{"formula": "Na2CdI4", "sg": "Cmmm", "xc": "HSE06+BSE", "binding energy of the lowest direct exciton [eV]": 0.822, "energy of the lowest bright exciton [eV]": 2.967, "refractive index at 589 nm with excitons": 2.183}